Calculated properties

We ran LC-ωPBE-D3(BJ)/SMD//B3LYP-D4 on the Ga–N bond-breaking reaction in the etching of GaN by aqueous HF₂⁻ with NH₄⁺, modeled by the Ga(OH)₂(H₂O)-NHGa(OH)₂(H₂O) cluster (microsolvated by 3 additional H2O, c(preassociated etchant) = 1 mol/L, entering ligand first adds to the metal center) (remark: this method missed its lab check; includes the metal's uptake of water; the metal may hold too few waters; forms with a further bridge, which can be much lower, were left out) and found that its ΔG_TS1 relative to the sum of the isolated reactants (Ga–F bond making, T = 25 °C) is 4.0 kJ mol⁻¹.
We ran DLPNO-CCSD(T)/CBS//B3LYP-D4 plus ωB97M-V/SMD solvation on the aqueous reaction GeF₃-NH₂ + F⁻ (Ge–N cleavage, cluster model of an oxidized Ge nitride surface) (plus 3 explicit H2O, etchant conc. 1 M, proceeding associatively) (remark: this method missed its lab check; no saddle was found, so a constrained structure stands in for it) and found that its ΔG_TS1 relative to the sum of the isolated reactants (Ge–O bond making, T = 25 °C) is 28.4 kJ mol⁻¹.
We ran LC-ωPBE-D3(BJ)/SMD//B3LYP-D4 on aqueous Ga-N scission with F⁻ as the etching species (Ga(OH)₂(H₂O)-NHGa(OH)₂(H₂O) cluster for GaN) (microsolvated by 3 extra waters, 1 mol/L etchant, metal binds the entering ligand first) (remark: this method missed its lab check; includes the metal's uptake of water; the metal may hold too few waters; forms with a further bridge, which can be much lower, were left out) and found that its ΔG_TS1 relative to the sum of the isolated reactants (Ga–F bond making, T = 25 °C) is 23.3 kJ mol⁻¹.
We ran ωB97M-V/C-PCM//B3LYP-D4 on wet cleavage of the Si-O bond of Si(CH₂CH₂CF₃)(OH)₂-OSiH₃ by water, no added acid or base (cluster model of a low-k film or silane monolayer) (3 additional explicit water molecules, pure water, associative mechanism) (remark: this method missed its lab check; in ωB97M-V/SMD it lies below a neighboring minimum, so is no barrier from that side) and found that its Gibbs energy change at 25 °C on going from the separated reactants to transition state 1 (Si-O formation accompanied by 2 H transfers) is 106.6 kJ mol⁻¹ and its free energy of the second transition state (Si–O bond breaking and hydrogen transfer) with respect to the isolated reactants at 25 °C is 101.9 kJ mol⁻¹.
When the aqueous reaction of H₃PO₄ with Si(OH)₃–NH₂ (a molecular model of silicon nitride) to cleave the Si–N linkage (plus 6 explicit H2O, etchant conc. 1 M, proceeding associatively) is calculated with PBE0-D3(BJ)/SMD//B3LYP-D4 (remark: this method missed its lab check; the vibrations don't confirm a saddle), the ΔG_TS1 relative to the sum of the isolated reactants (Si–O bond making, T = 25 °C) is -1.2 kJ mol⁻¹.
We ran r2SCAN-D4/SMD//B3LYP-D4 on the aqueous oxidation of the Si-Si bond of SiH(SiH3)F-SiH3 (a cluster model of silicon) by peracetic acid with HF (3 further explicit waters, etchant at 1 mol/L, its parts already together, multistep oxidation) (remark: this method missed its lab check; in ωB97M-V/SMD it lies below a neighboring minimum, so is no barrier from that side) and found that its free energy of TS1 (Si–O formation with H transfer) relative to the isolated reactants at 25 °C is 34.1 kJ mol⁻¹.
When the aqueous cleavage of the Si-O bond of Si(OH)F2-OSi(OH)3 (a cluster model of SiO2) by OH⁻ with N(CH3)4⁺ (3 further explicit waters, etchant at 1 mol/L, its parts already together, associative path) is calculated with PBE0-D3(BJ)/SMD//B3LYP-D4 (remark: this method missed its lab check; in ωB97M-V/SMD it lies below a neighboring minimum, so is no barrier from that side), the ΔG_TS1 relative to the sum of the isolated reactants (Si–O bond making, T = 25 °C) is -19.7 kJ mol⁻¹.
When Ta–O bond cleavage in TaO(OH)₂-OTaO(OH)₂ (a cluster model of Ta₂O₅) by H₂O₂ in aqueous solution with the reagent's O–O bond left intact (microsolvated by 3 extra waters, 1 mol/L etchant, metal binds the entering ligand first) is calculated with r2SCAN-D4/SMD//B3LYP-D4 (remark: this method missed its lab check; includes the metal's uptake of water; the metal may hold too few waters; forms with a further bridge, which can be much lower, were left out), the ΔG_TS1 relative to the sum of the isolated reactants (Ta–O bond making, T = 25 °C) is -59.3 kJ mol⁻¹, the free energy of intermediate 1 (bond not yet cleaved, new ligand other than water bound to the metal) at 25 °C with respect to the separated reactants is -92.9 kJ mol⁻¹ and the relative free energy of TS3 (2 H transfers, 25 °C, isolated reactants = 0) is -70.2 kJ mol⁻¹.
When the aqueous cleavage of the Y-O bond of Y(OH)F(H2O)-OY(OH)2(H2O) (a cluster model of Y2O3) by HF (3 further explicit waters, etchant at 1 mol/L, a path on which the metal first binds the new group) is calculated with ωB97M-V/C-PCM//B3LYP-D4 (remark: this method missed its lab check; includes the metal's uptake of water; the metal may hold too few waters; forms with a further bridge, which can be much lower, were left out), the ΔG_TS1 relative to the sum of the isolated reactants (Y–F bond making, T = 25 °C) is -136.5 kJ mol⁻¹, the free energy at 25 °C of the intermediate with the bond unbroken and a new non-aqua ligand on the metal centre, relative to the isolated reactants is -197.4 kJ mol⁻¹, the Gibbs free energy of TS2 (Y–O bond cleavage) relative to the separated reactants at 25 °C is -158.8 kJ mol⁻¹ and the G_rel of the product complex (25 °C, reference: infinitely separated reactants) is -148.3 kJ mol⁻¹.
We ran r2SCAN-D4/SMD//B3LYP-D4 on the aqueous reaction PH(O)(OCH₂CH₃)-OCH₂CH₃ + H₃O⁺ (acid hydrolysis of the P-O bond) (plus 3 explicit H2O, etchant conc. 1 M, proceeding associatively) (remark: this method missed its lab check; probably too high, as the hydronium must stay beside the bond) and found that its Gibbs energy change at 25 °C on going from the separated reactants to transition state 1 (P-O formation accompanied by 2 H transfers) is 117.0 kJ mol⁻¹ and its G_rel of the product complex (25 °C, reference: infinitely separated reactants) is 13.4 kJ mol⁻¹.
We ran PBE0-D3(BJ)/SMD//B3LYP-D4 on the Ge-O bond-breaking step in the wet etch of GeF₃-OSi(OH)₃ (cluster model of Ge silicate) by aqueous HF with H₃O⁺ (associative route in 1 M pre-associated etchant with 3 extra explicit solvent waters) (remark: this method missed its lab check; no saddle was found, so a constrained structure stands in for it) and found that its free energy of TS1 (Ge–F formation with H transfer) relative to the isolated reactants at 25 °C is 27.2 kJ mol⁻¹.
When the aqueous cleavage of the Ge-Ge bond of Ge(GeH3)3-GeH3 (a cluster model of germanium) by F⁻ with NH4⁺ (3 further explicit waters, etchant at 1 mol/L, its parts already together, direct path with no adduct) is calculated with LC-ωPBE-D3(BJ)/SMD//B3LYP-D4 (remark: this method missed its lab check; no saddle was found, so a constrained structure stands in for it), the free energy of TS1 (forming Ge-F, breaking Ge-Ge) relative to isolated reactants at 25 °C is 169.0 kJ mol⁻¹.
When the aqueous cleavage of the Si-Br bond of Si(SiH3)3-Br (a cluster model of silicon after a halogen's etch) by HF (6 further explicit waters, etchant at 1 mol/L, associative path) is calculated with ωB97M-V/C-PCM//B3LYP-D4 (remark: this method missed its lab check; no saddle was found, so a constrained structure stands in for it), the ΔG_TS1 relative to the sum of the isolated reactants (Si–F bond making, T = 25 °C) is 46.6 kJ mol⁻¹.
We ran ωB97M-V/SMD//B3LYP-D4 on the Ge–Si bond-breaking reaction in the etching of SiGe by aqueous HF₂⁻ with NH₄⁺, modeled by the GeH(OH)₂-SiH₃ cluster (associative route in 1 M pre-associated etchant with 3 extra explicit solvent waters) (remark: this method missed its lab check; no saddle was found, so a constrained structure stands in for it) and found that its ΔG_TS1 relative to the sum of the isolated reactants (Ge–F bond making, T = 25 °C) is 55.6 kJ mol⁻¹.
When cleavage of the Si-N bond of SiF₂-NH in ring SiF₂NH(SiH₂NH), a cluster model of silicon nitride, by HF plus H₃O⁺ in water (associative route in 1 M pre-associated etchant with 3 extra explicit solvent waters) is calculated with DLPNO-CCSD(T)/CBS//B3LYP-D4 plus ωB97M-V/SMD solvation (remark: this method missed its lab check; in ωB97M-V/SMD it lies below a neighboring minimum, so is no barrier from that side), the free energy of TS1 (Si–F formation with H transfer) relative to the isolated reactants at 25 °C is 27.2 kJ mol⁻¹.
When the aqueous cleavage of the Ge-O bond of Ge(GeH3)2(OH)-OGeH3 (a cluster model of germanium's native oxide) by H2O2 (keeping its O-O bond) (plus 3 explicit H2O, etchant conc. 1 M, proceeding associatively) is calculated with ωB97M-V/SMD//B3LYP-D4 (remark: this method missed its lab check; in ωB97M-V/SMD it lies below a neighboring minimum, so is no barrier from that side), the Gibbs energy change at 25 °C on going from the separated reactants to transition state 1 (Ge-O formation accompanied by 2 H transfers) is 89.0 kJ mol⁻¹ and the relative Gibbs energy of TS2 (hydrogen transfer, 25 °C, separated reactants as zero) is 87.7 kJ mol⁻¹.
We ran PBE0-D3(BJ)/SMD//B3LYP-D4 on the wet acid-etch step in which aqueous H₃O⁺ hydrolyses the Si-O bond of Si(OH)₃-OSi(CH₃)₃ (silylated oxide or low-k film cluster model) (plus 3 explicit H2O, etchant conc. 1 M, proceeding associatively) (remark: this method missed its lab check; in ωB97M-V/SMD it lies below a neighboring minimum, so is no barrier from that side; probably too high, as the hydronium must stay beside the bond) and found that its Gibbs energy change at 25 °C on going from the separated reactants to transition state 1 (Si-O formation accompanied by 2 H transfers) is 81.9 kJ mol⁻¹.
When the aqueous oxidation of the Si-H bond of Si(SiH3)F2-H (a cluster model of silicon) by H2O2 with HF (3 further explicit waters, etchant at 1 mol/L, its parts already together, multistep oxidation) is calculated with LC-ωPBE-D3(BJ)/SMD//B3LYP-D4 (remark: this method missed its lab check; in ωB97M-V/SMD it lies below a neighboring minimum, so is no barrier from that side), the free energy of TS1 (Si–O formation with H transfer) relative to the isolated reactants at 25 °C is 34.5 kJ mol⁻¹.
When the aqueous cleavage of the Si-Si bond of SiF3-SiH2PH2 (a cluster model of phosphorus-doped silicon) by OH⁻ (3 further explicit waters, etchant at 1 mol/L, associative path) is calculated with PBE0-D3(BJ)/SMD//B3LYP-D4 (remark: this method missed its lab check; no saddle was found, so a constrained structure stands in for it), the free energy of TS1 (Si–O formation with H transfer) relative to the isolated reactants at 25 °C is 44.8 kJ mol⁻¹.
We ran PBE0-D3(BJ)/SMD//B3LYP-D4 on the aqueous-phase oxidation of SiF₂-Si at its Si-Si bond (edge site, H-passivated Si10 cluster, (100) model) by H₂O₂ with HCl (1 mol dm⁻³ preassociated etchant, 3 further water molecules treated explicitly, oxidation in more than one elementary step) (remark: this method missed its lab check; in ωB97M-V/SMD it lies below a neighboring minimum, so is no barrier from that side) and found that its free energy of TS1 (Si–O formation with H transfer) relative to the isolated reactants at 25 °C is 58.5 kJ mol⁻¹.
We ran r2SCAN-D4/SMD//B3LYP-D4 on the aqueous cleavage of the Si-O bond of Si-OH at a bridgehead of the cage Si(OSiH2O)3SiH (a cluster model of SiO2) by water (3 additional explicit water molecules, pure water, associative mechanism) (remark: this method missed its lab check; in ωB97M-V/SMD it lies below a neighboring minimum, so is no barrier from that side) and found that its ΔG_TS1 relative to the sum of the isolated reactants (Si–O bond making, T = 25 °C) is 48.3 kJ mol⁻¹, its relative Gibbs energy of TS2 (2 H transfers, 25 °C, separated reactants = 0) is 68.7 kJ mol⁻¹ and its relative free energy of TS3 (2 H transfers, 25 °C, isolated reactants = 0) is 68.7 kJ mol⁻¹.
When the aqueous oxidation of the Si-H bond of SiH2(NH2)-H (a cluster model of hydrogen-rich nitride or polysilazane) by peracetic acid (reactants plus 3 explicit H2O, etchant conc. 1 M, multistep oxidative route) is calculated with PBE0-D3(BJ)/SMD//B3LYP-D4 (remark: this method missed its lab check; no saddle was found, so a constrained structure stands in for it), the ΔG_TS1 relative to the sum of the isolated reactants (Si–O bond making, T = 25 °C) is 32.6 kJ mol⁻¹.
When the aqueous cleavage of the Si-O bond of Si(CH3)(OH)2-OSiH3 (a cluster model of a low-k organosilicate) by water (helped by F⁻) (3 further explicit waters, etchant at 1 mol/L, associative path) is calculated with ωB97M-V/C-PCM//B3LYP-D4 (remark: this method missed its lab check; no saddle was found, so a constrained structure stands in for it; in ωB97M-V/SMD it lies below a neighboring minimum, so is no barrier from that side), the free energy of TS1 (Si–O formation with H transfer) relative to the isolated reactants at 25 °C is 75.2 kJ mol⁻¹.
When the aqueous cleavage of the Si-N bond of Si(NH2)F2-N(SiH3)2 (a cluster model of silicon nitride) by F⁻ with NH4⁺ (3 further explicit waters, etchant at 1 mol/L, its parts already together, associative path) is calculated with r2SCAN-D4/SMD//B3LYP-D4 (remark: this method missed its lab check; the vibrations don't confirm a saddle), the ΔG_TS1 relative to the sum of the isolated reactants (Si–F bond making, T = 25 °C) is 28.5 kJ mol⁻¹.